Calculated properties

Formula  Space group  System  experiment  Functional  Result
rhombohedral Nb2TiCaBa4O12  R3m  -  -  DFT-r2SCAN  calculated density 5.88 g/cm^3; energy relative to competing phases 2 meV/atom; atomisation energy per atom 6.38 eV atom⁻¹
monoclinic ordered AlTiTa0.5Nb0.5O6  Cm  -  -  DFT-r2SCAN  volume per atom 10.3 A^3/atom
Cr5O12  P21/c  -  -  r2SCAN+U  largest local moment 2.27 Bohr magnetons; saturation magnetization 0.00 T; energy by which FM order is favored over the best competing order -18 meV per magnetic atom
monoclinic Al2Zr5AsN  C2/c  -  -  DFT-r2SCAN  G-modulus 85 GPa; modulus of elasticity in tension 211 GPa
orthorhombic Fe2WB3  Cmcm  -  -  r2SCAN, with independent particles  film extinction coefficient at 193 nm 2.06; thin-film refractive index (n) at λ = 193 nm 2.24; thickness giving an optical density (OD) of 3 at a wavelength of 193 nm 51 nm
orthorhombic NiB4O7  Ama2  -  -  r2SCAN+U  calculated density 3.89 g/cm^3; energy relative to competing phases 12 meV/atom
tetragonal Lu2PSe  P4/mmm  -  -  r2SCAN+rVV10, from the Fermi surface  ⟨ħω_p⟩ 5.35 eV
hexagonal WC(10-11) slab  P-6m2  -  WC (P-6m2): mean surface energy 2.8 J/m²  DFT-PBEsol  specific surface energy 4.22 J/m^2
CuBe6AlSe8  F-43m  -  -  DFT-HSE06  volume per atom 18.3 A^3/atom
tetragonal Ta13Zn14S15  P-4m2  wavelength: 555, thickness: 200  -  r2SCAN, from the optical spectrum  free-carrier plasma energy 1.92 eV
cubic Zr4N3H  Pm-3m  -  -  DFT-r2SCAN  logarithmic average phonon frequency ω_log in r2SCAN 27.8 meV; defect-free London length λL 59 nm; intrinsic coherence length ξ0 from r²SCAN 31 nm; r2SCAN superconducting gap anisotropy on the Fermi surface 29 %; electron–phonon coupling constant times mean square phonon energy in r2SCAN 1212 meV²
orthorhombic V3Mg3BaTlO12  Imma  -  -  an optimally tuned hybrid (PBE-based, with a spin-orbit correction)  theoretical energy difference ΔEg between the smallest direct and fundamental band gaps using the optimally tuned (OT) hybrid 0.18 eV
orthorhombic CdTe2  Pbca  -  -  r2SCAN+rVV10  calculated density 6.53 g/cm^3; energy relative to competing phases 60 meV/atom; atomisation energy per atom 2.40 eV atom⁻¹
hexagonal Nb2TaNa3O6  P-6m2  -  -  DFT-HSE06  theoretical bandgap energy 2.11 eV
monoclinic CoAsTe  P21/c  -  -  DFT-HSE06  theoretical bandgap energy 0.11 eV
garnet-type Sc2Ca3Ge3O12  -  -  -  DFT-HSE06  theoretical minimum direct energy gap 5.54 eV
monoclinic ReMoSi2(1 1 0) slab  P21  -  -  DFT-r2SCAN  specific surface energy 2.40 J/m^2
tetragonal MgAg2Te2  P42/nmc  -  -  r2SCAN+rVV10  calculated density 5.88 g/cm^3; energy relative to competing phases 86 meV/atom; atomisation energy per atom 3.01 eV atom⁻¹
tetragonal Al2SbTe  P4/mmm  -  -  DFT-r2SCAN  calculated density 5.22 g/cm^3; energy relative to competing phases 245 meV/atom; atomisation energy per atom 3.13 eV atom⁻¹; DOS(EF) 0.23 per eV per atom
orthorhombic PdTl2Se2  Cmc21  -  -  vdW-DF3-opt2  calculated density 8.38 g/cm^3; energy relative to competing phases 25 meV/atom
rhombohedral TiScN2  R-3m  wavelength: 633, thickness: 10  -  r2SCAN, for the best-conducting or the mean polarisation  lowest plasmon energy ħω_p (highest-conductivity or averaged polarization) 1.98 eV
orthorhombic LiSi3B  Pnma  -  -  DFT-r2SCAN  incompressibility 93 GPa
HfZrCu  P4/nmm  -  -  DFT-r2SCAN  volume per atom 18.9 A^3/atom
Y3N2F2  R-3m  -  -  r2SCAN+D4  volume per atom 14.1 A^3/atom
tetragonal AlAsO4  I-4  -  -  DFT-r2SCAN  maximum directional lattice thermal conductivity at 300 K from the Boltzmann transport equation with r2SCAN 8.55 W m⁻¹ K⁻¹
cubic HgPtSb  F-43m  -  -  r2SCAN+rVV10  incompressibility 114 GPa
B9C7N8  R3m  -  -  DFT-r2SCAN  G-modulus 90 GPa; modulus of elasticity in tension 220 GPa
monoclinic PbS3  P21/m  -  -  perturbation theory (r2SCAN)  ion-clamped dielectric constant passed to AMSET 11.7
triclinic Sb2O2ClF  P-1  -  -  Meep, on r2SCAN+rVV10 with the gap of HSE06  wire-grid extinction ratio (ER) at λ = 193 nm 45.5 dB; pass-axis transmittance of the wire grid at 193 nm 27 %
Zr8S  P63/mcm  -  -  DFT-r2SCAN  median-to-maximum ratio of the plasma frequencies along the three principal axes 0.93; solar absorptivity of a planar surface 38 %; T_vis (daylight, 10 nm thick film) 19 %; localised surface plasmon Q factor (−ε1/ε2) for 633 nm light 0.16; 633 nm reflectivity 61 %; reflectance contrast between polarisations at 633 nm 4 points
tetragonal ThBiNSe2  P4/nmm  -  -  DFT-HSE06  theoretical bandgap energy 0.90 eV
cubic TlGeO3(3 1 0) slab  Pm-3m  -  -  r2SCAN+rVV10  specific surface energy 0.85 J/m^2